DFT results

Crystal; Symmetry; Case; Method; Result
tetragonal PdAgSn4(101); P4/mmm; 7.6 Å film; DFT (r2SCAN); "mean distance to the closest neighbouring atom 2.790 Å; height difference between the highest and lowest nuclei in the film 5.742 Å; shortest interatomic distance 2.725 Å"
AuPd2InSn2; P-3m1; (11-20) surface, 9.1 Å film; DFT (r2SCAN); "mean distance to the closest neighbouring atom 2.751 Å; height difference between the highest and lowest nuclei in the film 7.418 Å; shortest interatomic distance 2.652 Å"
tetragonal Al2BP2As(100); I-4m2; 7.3 Å film; DFT (r2SCAN); "mean distance to the closest neighbouring atom 2.183 Å; height difference between the highest and lowest nuclei in the film 6.010 Å; shortest interatomic distance 1.929 Å"
MgCd4Se2Te3; Cm; (010) surface, 4.5 Å film; hybrid DFT (HSE06); "mean distance to the closest neighbouring atom 2.623 Å; height difference between the highest and lowest nuclei in the film 3.025 Å; shortest interatomic distance 2.518 Å"
MgZrIrIn; F-43m; (110) surface, 6.9 Å film; DFT (r2SCAN); "mean distance to the closest neighbouring atom 2.725 Å; height difference between the highest and lowest nuclei in the film 6.307 Å; shortest interatomic distance 2.656 Å"
monoclinic aluminium oxide(001); P21/c; 5.0 Å film; hybrid DFT (HSE06); "mean distance to the closest neighbouring atom 1.761 Å; height difference between the highest and lowest nuclei in the film 4.597 Å; shortest interatomic distance 1.681 Å"
rhombohedral cadmium(II) chloride; R-3m; nanosheet, 2 layers; r2SCAN+D3(BJ); "mean distance to the closest neighbouring atom 2.643 Å; height difference Δz between the highest and lowest atoms 8.781 Å; avg. interlayer spacing 5.883 Å"
tetragonal Ca2Rh(101); I4/mcm; 11.5 Å film; DFT (r2SCAN); "mean distance to the closest neighbouring atom 2.836 Å; height difference between the highest and lowest nuclei in the film 10.08 Å; shortest interatomic distance 2.686 Å"
trigonal ordered Zr0.5Ti0.5As(11-20); P-3m1; 5.5 Å film; DFT (PBEsol); "mean distance to the closest neighbouring atom 2.500 Å; height difference between the highest and lowest nuclei in the film 4.240 Å; shortest interatomic distance 2.390 Å"
EuMoO4; I41/a; (001) surface, 8.6 Å film; DFT (PBEsol); "mean distance to the closest neighbouring atom 1.893 Å; height difference between the highest and lowest nuclei in the film 7.580 Å; shortest interatomic distance 1.758 Å"
hexagonal Y3PtIn3Sn2(10-10); P-62m; 13.0 Å film; DFT (r2SCAN); "mean distance to the closest neighbouring atom 2.898 Å; height difference between the highest and lowest nuclei in the film 11.32 Å; shortest interatomic distance 2.763 Å"
monoclinic Na3HoCl6(001); P21/c; 20.1 Å film; DFT (PBEsol); "mean distance to the closest neighbouring atom 2.643 Å; height difference between the highest and lowest nuclei in the film 20.08 Å; shortest interatomic distance 2.553 Å"
monoclinic CuGe2As3(010); Cc; 5.9 Å film; DFT (r2SCAN); "mean distance to the closest neighbouring atom 2.366 Å; height difference between the highest and lowest nuclei in the film 4.376 Å; shortest interatomic distance 2.320 Å"
tetragonal MnFe3Ni(110); I4mm; 7.9 Å film; DFT (PBEsol); "mean distance to the closest neighbouring atom 2.375 Å; height difference between the highest and lowest nuclei in the film 6.020 Å; shortest interatomic distance 2.343 Å"
AgBS2; P21; (001) surface, 14.2 Å film; DFT (PBEsol); "mean distance to the closest neighbouring atom 1.972 Å; height difference between the highest and lowest nuclei in the film 12.33 Å; shortest interatomic distance 1.779 Å"
trigonal AlGeTe3; P-31m; nanosheet, 1 layer; HSE06+D3; "mean distance to the closest neighbouring atom 2.587 Å; height difference Δz between the highest and lowest atoms 3.525 Å; a 6.904 Å"
orthorhombic Ba2Sr3Pd(100); Immm; 8.8 Å film; DFT (r2SCAN); "mean distance to the closest neighbouring atom 3.440 Å; height difference between the highest and lowest nuclei in the film 6.872 Å; shortest interatomic distance 2.955 Å"
monoclinic ordered Hg0.2Zn0.8S0.6Te0.4(010); Cm; 8.1 Å film; hybrid DFT (HSE06); "mean distance to the closest neighbouring atom 2.384 Å; height difference between the highest and lowest nuclei in the film 6.956 Å; shortest interatomic distance 2.270 Å"
monoclinic Pd2NiTe6(010); C2/m; 6.0 Å film; DFT (r2SCAN); "mean distance to the closest neighbouring atom 2.548 Å; height difference between the highest and lowest nuclei in the film 4.166 Å; shortest interatomic distance 2.448 Å"
orthorhombic Nb6Mo5Pt(001); Immm; 13.5 Å film; DFT (r2SCAN); "mean distance to the closest neighbouring atom 2.728 Å; height difference between the highest and lowest nuclei in the film 11.31 Å; shortest interatomic distance 2.663 Å"
VW; -; slab model of the (100) surface, about 8 Å thick, with Zr for the outermost V; DFT (PBEsol); "mean distance to the closest neighbouring atom 2.636 Å; height difference Δz between the highest and lowest atoms 6.861 Å; substituent–host nearest-neighbor distance in the film 2.830 Å"
rhombohedral Mg4RhAu2Ag(11-20); R-3m; 4.5 Å film; DFT (r2SCAN); "mean distance to the closest neighbouring atom 2.705 Å; height difference between the highest and lowest nuclei in the film 2.802 Å; shortest interatomic distance 2.588 Å"
orthorhombic Sc2MnRh3(010); Cmmm; 13.1 Å film; DFT (PBEsol); "mean distance to the closest neighbouring atom 2.629 Å; height difference between the highest and lowest nuclei in the film 11.00 Å; shortest interatomic distance 2.532 Å"
tetragonal NaAg4Cl5(100); I4/mmm; 7.7 Å film; DFT (r2SCAN); "mean distance to the closest neighbouring atom 2.674 Å; height difference between the highest and lowest nuclei in the film 6.334 Å; shortest interatomic distance 2.620 Å"
hexagonal RhZn2Ga(11-20); P63/mmc; 10.4 Å film; DFT (r2SCAN); "mean distance to the closest neighbouring atom 2.487 Å; height difference between the highest and lowest nuclei in the film 8.585 Å; shortest interatomic distance 2.359 Å"
monoclinic Y3CoTe(110); P21/m; 3.5 Å film; DFT (PBEsol); "mean distance to the closest neighbouring atom 2.561 Å; height difference between the highest and lowest nuclei in the film 2.058 Å; shortest interatomic distance 2.180 Å"
hexagonal germanium(II) iodide; P63mc; nanosheet, 1 layer; r2SCAN+rVV10; "mean distance to the closest neighbouring atom 3.002 Å; height difference Δz between the highest and lowest atoms 3.499 Å; a 4.225 Å"
rhombohedral Ba2Pd6CuP(11-20); R-3m; 13.6 Å film; DFT (r2SCAN); "mean distance to the closest neighbouring atom 2.497 Å; height difference between the highest and lowest nuclei in the film 12.70 Å; shortest interatomic distance 2.263 Å"
MgFe6Ge4; -; (0001) film, about 13 Å thick (on the ordered crystal's own axes), with Sn for the outermost Ge; DFT (PBEsol); "mean distance to the closest neighbouring atom 2.476 Å; height difference Δz between the highest and lowest atoms 12.48 Å; substituent–host nearest-neighbor distance in the film 2.717 Å"
triclinic VRuO3(010); P-1; 4.2 Å film; DFT (r2SCAN); "mean distance to the closest neighbouring atom 1.804 Å; height difference between the highest and lowest nuclei in the film 3.593 Å; shortest interatomic distance 1.721 Å"
PdCu8; I4/mmm; (100) surface, 11.5 Å film; DFT (r2SCAN); "mean distance to the closest neighbouring atom 2.489 Å; height difference between the highest and lowest nuclei in the film 10.06 Å; shortest interatomic distance 2.427 Å"
cubic ScIrCoSn(110); F-43m; 4.4 Å film; DFT (r2SCAN); "mean distance to the closest neighbouring atom 2.556 Å; height difference between the highest and lowest nuclei in the film 2.530 Å; shortest interatomic distance 2.502 Å"